First-principles data

Within PBEsol, Hf3SnO8 (space group #10) (under 3 GPa) is found to have an atomic volume of 12 Å³/atom.
FeCoPdNi (space group #47) was studied in PBEsol, where its atomic volume equals 12 Å³/atom.
Within PBEsol, ordered Ba0.5Sr0.5NbO3 (space group #225) is found to have an atomic volume of 13 Å³/atom.
TaReSe3Te (space group #156) (under 1.5 GPa) was studied in SCAN (remark: doubtful), where its largest single-site spin moment (m_max) equals 0.589 Bohr magnetons.
Within LDA, Ge2Y2Te5 (space group #164) is found to have an atomic volume of 29 Å³/atom.
Tl2MnF4 (space group #91) was studied in r2SCAN, where its calculated gap between occupied and unoccupied bands at the sampled k-points (may overestimate the band gap, reported as 0 below 0.1 eV) equals 2.31 eV.
Within LDA, In2GaSb3 (space group #156) is found to have a single-crystal elastic constant C33 of 94.07 GPa, a single-crystal elastic constant C44 of 22.43 GPa, an isotropic Poisson ratio (VRH) of 0.281, a Vickers hardness H_V from an empirical formula of 3.765 GPa, a polycrystalline longitudinal sound velocity of 3.764 km/s and a polycrystalline transverse sound velocity of 2.075 km/s.
Within LDA, PbGe4Se3Te2 (space group R3m) (+2.4% biaxial strain in the (0001) plane) is found to have a strain-induced change in total energy of 8.241 meV atom⁻¹ and an average in-plane stress (tensile positive) of 2.251 GPa.